Computed values

PaCoAl in P-62m by DFT (r2SCAN) => wavelength of the reflectance dip 700 nm, dip reflectance 55 %
Rb2MgAt4 in No. 139 by r2SCAN+rVV10 => ab-plane hole mass 1.6 mₑ, m*_h,∥c 1.2 mₑ
praseodymium holmium sulfide (PrHo3S6) in No. 11 by DFT (r2SCAN) => Pr 5d electron count per atom (filled states) 1.8, Ho 5d electron count per atom (filled states) 1.8, S 3p electron count per atom (filled states) 4.7, centroid of the occupied S 3p PDOS (E_VBM = 0) -2.18 eV
Ba5Y8Zn4O21 in I4/m by hybrid DFT (HSE06) => theoretical minimum direct energy gap 4.96 eV, bandgap calculated with spin–orbit coupling (SOC) 4.90 eV